Simulation summary

β-Ga2O3 (C2/m, No. 12), vacancy-Ca pair (V_Ga–Ca_Ga), on the Ga site with 4 O neighbours at a mean 1.84 Å and the Ga site with 6 O neighbours at a mean 2.00 Å, net spin 1 μB at charge +1 and 2 μB at charge 0 by r2SCAN (remark: the same atoms are lower as another defect; the spin is unsure; may be a broken-symmetry spin state; this method missed its lab check) → (+/0) CTL above the VBM 0.32 eV, (+/0) CTL below the CBM 2.70 eV
wurtzite ZnO with Na on 8.33% of the cation sites and B on 8.33% of the cation sites, stress-free, one quasi-random Zn40Na4B4O48 cell by r2SCAN+rVV10 (remark: not checked against measurements) → a 3.231 Å, cell parameter c 5.114 Å
4H-SiC, P-C pair (P_Si–C_Si), 4H polytype, charge 0, spin 1/2, on the quasi-cubic site of Si and the quasi-cubic site of Si, about C1 symmetry, nucleus: Si with 4 C at 1.88 to 1.90 Å, 2.68 Å from the atom with the most spin by DD-PBE0 on HSE06 geometries (remark: this charge is never the stable one; the isotropic part lacks core polarization) → ²⁹Si Fermi contact term -39.0 MHz, ²⁹Si anisotropic HFCC A_aniso (A∥ = A_iso + 2A_aniso) -2.53 MHz
B on Si's site with added H near the interface of nitrided SiO2 on 4H-SiC(11-20), 1.9 Å into the 4H-SiC from interface 1 by r2SCAN (remark: one site in one model; not checked against measurements) → reaction energy ΔE for passivation with H2 molecules as the atom reservoir (ΔE < 0 if exothermic, EF at midgap in 4H-SiC) -0.75 eV
TiN(100) (clean surface), surface Ti atom (bonded to 5 N, and to C of the adsorbate; 0.1 Å above the adsorbate-free surface's top heavy atom) beside the adsorbed product of the step ZnEt2 → ZnEt* + Et*, coverage 0.86 per nm² by r2SCAN on r2SCAN+rVV10 geometries (remark: the product may have lower forms) → Q_Bader of Ti (ground state) 1.93 e, q_Bader(Ti) with the core hole (hole charge included) 1.55 e
gaseous AlH(NHMe), name: hydrido(methylamido)aluminium by G0W0@ωB97X-D3(BJ)//ωB97X-D3(BJ) (remark: not checked against measurements) → negative of the energy of occupied level 1 relative to vacuum, counted from the highest, degenerate levels grouped 7.9 eV, negative of the energy of occupied level 2 relative to vacuum, counted from the highest, degenerate levels grouped 9.3 eV, negative of the energy of occupied level 3 relative to vacuum, counted from the highest, degenerate levels grouped 11.5 eV, negative of the energy of occupied level 4 relative to vacuum, counted from the highest, degenerate levels grouped 12.0 eV, negative of the energy of occupied level 5 relative to vacuum, counted from the highest, degenerate levels grouped 13.1 eV, negative of the energy of occupied level 6 relative to vacuum, counted from the highest, degenerate levels grouped 13.4 eV
diamond-cubic Ge (Fd-3m), Ga on Ge's site next to interstitial H, at the measured lattice, charge 0, Cs but nearly C3v symmetry, local vibrational mode: the highest of 3, mainly a stretch of Ge-H by HSE06 (remark: rough, as the stretch pulls hard on its neighbours) → harmonic wavenumber for a supercell of 64 lattice sites with single-k-point sampling 2054 cm^-1
wurtzite Ga0.67Sc0.33N(0001) film sandwiched between Al-terminated RhAl(001) electrodes under short-circuit conditions, 8 cation planes thick, ordered alloy with zigzag chains of the rarer cation, CsCl-type RhAl strained to fit the film, abrupt single-domain model, planes counted from the interface that the polarization points away from by r2SCAN+rVV10 (remark: not checked against measurements) → electronic density of states D(EF) in cation layer 1 0.040 per eV per cation, electronic density of states D(EF) in cation layer 2 0.0030 per eV per cation, electronic density of states D(EF) in cation layer 3 0.00076 per eV per cation, electronic density of states D(EF) in cation layer 4 0.00014 per eV per cation, electronic density of states D(EF) in cation layer 5 0.00012 per eV per cation, electronic density of states D(EF) in cation layer 6 0.00093 per eV per cation
ordered Hf0.5Zr0.5O2 (Pc, No. 7), La-C pair (La_Hf–C_O), polar orthorhombic phase, Hf and Zr in alternate (001) planes, charge +1, on the O site with 2 Hf at 2.12 to 2.24 Å and 2 Zr at 2.15 to 2.26 Å, atom: O with 1 C at 1.50 Å, 2 Zr at 2.18 to 2.32 Å and 2 Hf at 2.30 to 2.76 Å, 1.5 Å from the defect by PBEsol ΔSCF on r2SCAN geometries (remark: such values missed their lab check) → oxygen 1s core-electron binding energy minus its value at the same site in the defect-free lattice 1.64 eV, ΔEB(O 1s) relative to the perfect-crystal O site average 1.87 eV
the second transition state in the aqueous cleavage of the Si-Si bond of Si(SiH3)(OH)2-SiH3 (a cluster model of silicon) by HF2⁻, no further explicit waters, etchant at 1 mol/L, associative path; at this point: Si-Si breaks and 2 H transfers by B3LYP-D4/C-PCM → Si–Si(leaving group) distance 3.422 Å, magnitude of the unstable-mode frequency 54 cm^-1
GeH(SiH3)2-SiH3 + H2SO5 reaction in water (Ge–Si bond oxidation, cluster model of SiGe), 3 further explicit waters, etchant at 1 mol/L, its parts already together, one-step oxidation by ωB97M-V/C-PCM//B3LYP-D4 (remark: this method missed its lab check; probably too high, as this functional overestimates saddles with a long O-O bond) → Gibbs free energy of activation from the separated reactants, Ge–O and Si–O forming, Ge–Si and O–O breaking, H transferred, T = 25 °C 141.6 kJ mol⁻¹
monoclinic (P21/c) Hf0.5Zr0.5O2 with Tm on 12.5% of the cation sites and compensating vacancies on 3.12% of the O sites, stress-free, one quasi-random Hf14Zr14Tm4O62 cell by r2SCAN+rVV10 (remark: not checked against measurements) → Hill bulk modulus, BH 185 GPa, GH 90 GPa